Simulation summary

Task: estimate the LDA result for thortveitite-type cadmium diarsenate (+0.75% biaxial strain in the (001) plane).
Answer: hole mass (harmonic mean over directions) 1.533 m_e, energy relative to the unstrained cell 0.457 meV/atom and mean in-plane stress, positive in tension 0.732 GPa

Q: What does PBE give for Cu3In2AlO6 in C2/m (+2% biaxial strain in the (001) plane) (remark: doubtful)?
A: The hole mass (harmonic mean over directions) is 1.615 m_e.

Q: What does r²SCAN give for MoCl<sub>6</sub> in Im-3m, #229?
A: The hole mass (harmonic mean over directions) is 3.232 m_e.

Task: estimate the WC result for InScN<sub>2</sub> in P4/mmm, #123 (remark: doubtful).
Answer: hole mass (harmonic mean over directions) 0.523 m_e

Task: estimate the PBE result for Al<sub>4</sub>ScYN<sub>6</sub> in Cm, #8.
Answer: hole mass (harmonic mean over directions) 0.483 m_e

Task: estimate the PBE result for SrSc2TiO6 in R32 (on the lattice of BaSc2TiO6) (remark: doubtful).
Answer: hole mass (harmonic mean over directions) 1.741 m_e

Task: estimate the r²SCAN result for LuScO3 in P3m1.
Answer: hole mass (harmonic mean over directions) 0.911 m_e

Q: What does PBEsol give for PbFe2TiO6 in R3 (remark: doubtful)?
A: The hole mass (harmonic mean over directions) is 3.958 m_e.